ordered ZrSe₀.₅S₀.₅ (#40) by optB88-vdW → density of states within about 0.4 eV of the Fermi energy 0.598 states/eV per atom
Mg₂Rh₄Si₃SnY₂ (#12), P1̄-ordered, unlike-pair fraction 46% by r2SCAN+SOC → density of states within about 0.4 eV of the Fermi energy 0.426 states/eV per atom